With r2SCAN ΔSCF on r2SCAN+rVV10 geometries, we obtain for a Cl atom (in Cl2P; bonded to P) of reacted PCl3 (split into Cl2P (on Hf and O) and Cl (on Hf)) on hydroxylated (1̄11) surface of monoclinic HfO₂ with 2.3 terminal and 2.3 bridging OH groups per nm² (coverage = 0.76/nm2) (remark: its lab check passed, but had no case like this; other products may be lower) a Cl 2p3/2 BE (vs. E_vac of the adsorbate-free surface, one-point calibration to experiment) of 204.36 eV.